Calculated properties

compound	symmetry	method	remark	result
TiSb2	I4/mcm	r²SCAN + SOC	The undoped crystal's own electrons and holes change the coefficient by 10 μV/K or more up to 10²¹ per cm³ at 300 K, up to 10²¹ at 600 K and up to 10²¹ at 900 K, and the second set's often at heavier doping and lower temperature too. Those values, of which some even have their sign reversed, hang on the overlap, and on giving electrons and holes the same relaxation time. HSE06 gives these bands no gap	intrinsic S at room temperature (DOS scattering model) 9 μV K⁻¹; intrinsic S at T = 600 K (DOS scattering model) 18 μV K⁻¹; intrinsic S at T = 900 K (DOS scattering model) 21 μV K⁻¹
NiP2Se6	C2	r²SCAN + SOC	The undoped crystal's own electrons and holes change the coefficient by 10 μV/K or more up to 10¹⁸ per cm³ at 300 K, up to 10²⁰ at 600 K and up to 10²¹ at 900 K, and the second set's often at heavier doping and lower temperature too. Those values, of which some even have their sign reversed, hang on the gap, and on giving electrons and holes the same relaxation time. r2SCAN usually makes a gap too narrow. HSE06 gives these bands a gap of 0.56 eV	intrinsic S at room temperature (DOS scattering model) 322 μV K⁻¹; intrinsic S at T = 600 K (DOS scattering model) 140 μV K⁻¹; intrinsic S at T = 900 K (DOS scattering model) 57 μV K⁻¹
IrSbTe	P213, cubic	r²SCAN + SOC	The undoped crystal's own electrons and holes change the coefficient by 10 μV/K or more up to 10¹⁸ per cm³ at 900 K, and the second set's often at heavier doping and lower temperature too. Those values hang on the gap, and on giving electrons and holes the same relaxation time. r2SCAN usually makes a gap too narrow. HSE06 gives these bands a gap of 1.22 eV	intrinsic S at T = 600 K (DOS scattering model) -146 μV K⁻¹; intrinsic S at T = 900 K (DOS scattering model) -162 μV K⁻¹
Ag2SnTe2Se	Cmc21, orthorhombic	HSE06 + SOC	-	intrinsic S at room temperature (DOS scattering model) -632 μV K⁻¹; intrinsic S at T = 600 K (DOS scattering model) -301 μV K⁻¹; intrinsic S at T = 900 K (DOS scattering model) -197 μV K⁻¹
NaCl-type terbium monophosphide	-	r²SCAN + SOC	The undoped crystal's own electrons and holes change the coefficient by 10 μV/K or more up to 10²⁰ per cm³ at 300 K, up to 10²¹ at 600 K and up to 10²¹ at 900 K, and the second set's often at heavier doping and lower temperature too. Those values, of which some even have their sign reversed, hang on the overlap, and on giving electrons and holes the same relaxation time. r2SCAN can close a real gap. In the DFT code and without spin-orbit coupling, HSE06 gives these bands no gap	intrinsic S at room temperature (DOS scattering model) -5 μV K⁻¹; intrinsic S at T = 600 K (DOS scattering model) -10 μV K⁻¹; intrinsic S at T = 900 K (DOS scattering model) -15 μV K⁻¹
hafnium triselenide	P21/m, monoclinic	r²SCAN + SOC	The undoped crystal's own electrons and holes change the coefficient by 10 μV/K or more up to 10¹⁹ per cm³ at 600 K and up to 10²⁰ at 900 K, and the second set's often at heavier doping and lower temperature too. Those values, of which some even have their sign reversed, hang on the gap, and on giving electrons and holes the same relaxation time. r2SCAN usually makes a gap too narrow. HSE06 gives these bands a gap of 0.79 eV	intrinsic S at room temperature (DOS scattering model) 151 μV K⁻¹; intrinsic S at T = 600 K (DOS scattering model) -97 μV K⁻¹; intrinsic S at T = 900 K (DOS scattering model) -143 μV K⁻¹
PbTe2 (lead telluride)	Pa-3, cubic	HSE06 + SOC	-	intrinsic S at room temperature (DOS scattering model) -53 μV K⁻¹; intrinsic S at T = 600 K (DOS scattering model) -44 μV K⁻¹; intrinsic S at T = 900 K (DOS scattering model) -3 μV K⁻¹
Cd4TeSe3	P-43m, cubic	r²SCAN + SOC	The undoped crystal's own electrons and holes change the coefficient by 10 μV/K or more up to 10¹⁸ per cm³ at 900 K, and the second set's often at heavier doping and lower temperature too. Those values hang on the gap, and on giving electrons and holes the same relaxation time. r2SCAN usually makes a gap too narrow. HSE06 gives these bands a gap of 1.21 eV	intrinsic S at T = 600 K (DOS scattering model) -670 μV K⁻¹; intrinsic S at T = 900 K (DOS scattering model) -440 μV K⁻¹